[harmonic transition-state theory on optB88-vdW//rev-vdW-DF2] reaction AlH(CH3CH(CH3)O)* → AlH* + CH3CH(CH3)O* on Al-terminated γ-TiAl(110) (remark: the same calculation in rev-vdW-DF2 missed its lab check on barriers): log10 of the forward rate constant in s⁻¹ (200 °C) = 6.8, log10 of the forward rate constant in s⁻¹ (300 °C) = 7.8, log10 of the forward rate constant in s⁻¹ (400 °C) = 8.4, log10 of the backward rate constant in s⁻¹ (300 °C, per site at unit coverages) = 9.4